DFT results

## Mo(NtBu)2(NMe2)2 adsorbed on amorphous SiO2 with 4.1 OH per nm², coverage 0.34 per nm², intact
r2SCAN+rVV10 results
remark: one small patch, and a learned potential made the glass; the surface is metastable, as it has a lower form; at best metastable, as a reacted form is lower in r2SCAN+rVV10
shortest hydrogen bond (O-H···N, from the surface's H to the acceptor): 1.81 Å
largest change in Mo-N bond length on adsorption: 0.039 Å
largest change in C-N bond length on adsorption: 0.022 Å

## RuO4 adsorbed on β-Si3N4(0001) with 6.0 F and 6.0 NH per nm², coverage 0.67 per nm², intact
r2SCAN+rVV10 results
remark: the gap nearly closes, so it's sensitive to the cell and method
shortest hydrogen bond (N-H···O, from the surface's H to the acceptor): 2.26 Å
largest change in Ru-O bond length on adsorption: 0.010 Å

## Co2(CO)8 on hydroxylated α-Al2O3(0001) with 15.3 bridging OH per nm², coverage 0.73 per nm², intact
r2SCAN+rVV10 results
shortest hydrogen bond (O-H···O, from the surface's H to the acceptor): 2.09 Å

## Ta(NMe2)5 adsorbed on TiN(111), with a full layer of O in the places of the next N, and H on one O in three, coverage 0.62 per nm², intact
r2SCAN+rVV10 results
remark: an idealized termination; at best metastable, as a reacted form is lower in r2SCAN+rVV10
shortest hydrogen bond (O-H···N, from the surface's H to the acceptor): 1.88 Å
largest change in Ta-N bond length on adsorption: 0.062 Å
largest change in C-N bond length on adsorption: 0.027 Å
largest change in C-H bond length on adsorption: -0.010 Å